DFT results

GeSb2Se2Te2 (space group R3m), 2D sheet, number of layers: 1; rev-vdW-DF2 (remark: doubtful); ionization energy: 5.3 eV
HfWTe8 (hafnium tungsten telluride) (space group P422), (100) surface plane, 13.2 Å thin film; SevenNet-0 (machine-learned potential); surface energy: 0.0 J/m²